Calculations on Cs8S2TeSe (C2/m) with DFT (r2SCAN) yield an average distance between Se and its 8 nearest neighbours of 3.652 Å and an average distance between Te and its 8 nearest neighbours of 3.793 Å.